Computed values

Within BKS (force field), SiO2 [C2] (-1.5% biaxial strain in the (001) plane) is found to have an energy relative to the unstrained cell of 3.144 meV/atom and a mean in-plane stress, positive in tension of -1.896 GPa.
Cd4S3Se [Pmm2] (ε_biax = -0.8% in the (001) plane) was studied in Stillinger-Weber (force field), where its energy relative to the unstrained cell equals 1.163 meV/atom and its mean in-plane stress, positive in tension equals -0.915 GPa.
CdZnSeTe [R3m] (uniaxial strain ε = +1% along [1-100]) was studied in PET-MAD-S 1.6 (machine-learned potential), where its energy relative to the unstrained cell equals 0.419 meV/atom and its uniaxial stress, positive in tension equals 0.504 GPa.
Within rigid-ion Morse (force field), Ba2ZrTiO6 [P4/mmm] (-1.5% biaxial strain in the (001) plane) is found to have an energy relative to the unstrained cell of 6.887 meV/atom and a mean in-plane stress, positive in tension of -5.518 GPa.
Within PET-OMat-S (machine-learned potential), Ba2CuO2Cl [R-3m] (ε_biax = +2% in the (0001) plane) is found to have an energy relative to the unstrained cell of 4.919 meV/atom and a mean in-plane stress, positive in tension of 1.492 GPa.
Within rigid-ion Morse (force field), Mg2ZnO3 [P-3m1] (ε_biax = -2% in the (0001) plane) is found to have an energy relative to the unstrained cell of 8.908 meV/atom and a mean in-plane stress, positive in tension of -7.876 GPa.
Si-II (uniaxial strain ε = -2.4% along [110]) was studied in PET-OMAD-S (machine-learned potential), where its energy relative to the unstrained cell equals 4.725 meV/atom and its uniaxial stress, positive in tension equals -4.207 GPa.
PbF2 [Fm-3m] (-3% biaxial strain in the (111) plane) was studied in LAK, where its energy relative to the unstrained cell equals 11.54 meV/atom and its mean in-plane stress, positive in tension equals -3.233 GPa.
Within PBEsol, HfNbN2 [P4/mmm] (uniaxial strain ε = -1% along [100]) (remark: doubtful) is found to have an energy relative to the unstrained cell of 0.842 meV/atom.
LuZn3PAs2 [P-6m2] (uniaxial strain ε = +0.5% along [0001]) was studied in LDA, where its energy relative to the unstrained cell equals 0.284 meV/atom and its uniaxial stress, positive in tension equals 0.858 GPa.
Within LDA, BiVC2 [P63mc] (+2.4% equibiaxial strain in (0001), other strain components zero) is found to have an energy relative to the unstrained cell of 18.57 meV/atom and a mean in-plane stress, positive in tension of 7.109 GPa.
In3Al2P3As2 [Cm] (+1.5% biaxial strain in the (001) plane, other dimensions held) was studied in PET-OMat-S (machine-learned potential), where its energy relative to the unstrained cell equals 4.885 meV/atom and its mean in-plane stress, positive in tension equals 2.027 GPa.
Within PBEsol, monoclinic ZrO2 [P21/c] (uniaxial ε_[010] = +2%, ε⊥ = 0) (remark: doubtful) is found to have an energy relative to the unstrained cell of 5.192 meV/atom.
α-B (uniaxial ε_[1-100] = +1.5%, ε⊥ = 0) was studied in r2SCAN, where its energy relative to the unstrained cell equals 2.176 meV/atom and its uniaxial stress, positive in tension equals 6.588 GPa.
Within SevenNet-l3i5 (machine-learned potential), hexagonal MnCoGe [P63/mmc] (+2.4% biaxial strain in the (0001) plane, other dimensions held) is found to have an energy relative to the unstrained cell of 15.24 meV/atom and a mean in-plane stress, positive in tension of 7.549 GPa.
InGaAlN3 [P3m1] (-0.75% biaxial strain in the (0001) plane) was studied in MACE-MPA-0 (machine-learned potential), where its energy relative to the unstrained cell equals 1.605 meV/atom and its mean in-plane stress, positive in tension equals -2.759 GPa.